When an additional N atom in a-Ru70Ta30 (in one cell, at the most stable site, with nearby atoms Ru 2.03, Ta 2.06, Ta 2.07, Ta 2.17, Ru 2.24 Å away) is calculated with DFT-r2SCAN (remark: a learned potential made the glass), the QTAIM charge on N is -1.44 e, the approximate partial volume of N is 4.0 Å^3 and the maximum atomic displacement in the host (occurring for Ta) is 0.69 Å.
When the Ga_Al–Si_Al complex in wurtzite aluminium nitride (charge -1) is calculated with DFT-r2SCAN, the Bader charge of one N atom 1.1 Å from the defect center is -2.31 e, the Bader charge of one N atom 2.1 Å from the defect center is -2.40 e, the mean Bader charge per atom for 2 Al atoms lying 2.6 Å from the defect center is 2.41 e, the mean Bader charge per atom for 2 N atoms lying 2.6 Å from the defect center is -2.25 e, the mean Bader charge per atom for 2 N atoms lying 2.9 Å from the defect center is -2.41 e and the Bader charge of one Al atom 3.7 Å from the defect center is 2.40 e.